DFT results

| compound | symmetry | system | method | remark | result |
|---|---|---|---|---|---|
| clean W(110) | - | reaction SiH2(NEt2)2 → SiH(NEt2)2* + H* (SiH2(NEt2)2 = bis(diethylamino)silane) at a full inhibitor layer of (dimethylamino)trimethylsilane (bound by SiMe3(NMe2) → SiC5H14N* + ½ H2; 2.0 per nm²), supercell area of 1.48 nm² | r2SCAN+rVV10 | not checked against measurements; the inhibitors move aside, over an unknown barrier; the top may be a constrained point on the way into the layer | transition-state energy (relative to the separated reactants) -0.05 eV; shift of the transition-state energy by the inhibitor (inhibited less uninhibited surface, each at its best site) 3.90 eV |
| Ni4ZrP2 | P4_2/mnm | - | r²SCAN | - | lattice constant a 6.895 Å; lattice constant c 3.546 Å |
| bare Rh(111) | - | O atom (in CO; bonded to C; one of 2 alike) of reacted dicobalt hexacarbonyl tert-butylacetylene (split into C10H10Co2O4 (on Rh) and 2 × CO (on Rh)), coverage 1.01 per nm² | r2SCAN ΔSCF on r2SCAN+rVV10 geometries | not checked against measurements; other products may be lower | core-level O 1s binding-energy shift (relative to O bonded to C in gaseous CCTBA, after adding the adsorbate-free surface's work function) -4.06 eV; initial-state part of the O 1s shift (relative to O bonded to C in gaseous CCTBA, after adding the adsorbate-free surface's work function) -1.12 eV; final-state (screening) part of the O 1s shift (relative to O bonded to C in gaseous CCTBA, after adding the adsorbate-free surface's work function) -2.94 eV |
| amorphous In-Ga-Zn-O (In:Ga:Zn = 5:1:6) | - | O atom (of a hydroxyl; neighbours Zn at 2.10 Å (which has 4 O), In at 2.28 Å (5 O), In at 2.36 Å (6 O); H at 0.998 Å; 1.0 Å from the defect) at interstitial H (charge +1; as a hydroxyl; nearest metals Zn at 2.5 Å, In at 2.6 Å, In at 2.7 Å, In at 3.1 Å and Ga at 3.2 Å), 1 eV smearing, energy calibration from the experimental ZnO peak position | r2SCAN with a full core hole | not checked against measurements; a learned potential made the glass | peak cross-section of the O K-edge absorption (1st of 2 peaks) 0.78 Mb; peak cross-section of the O K-edge absorption (2nd of 2 peaks) 1.27 Mb |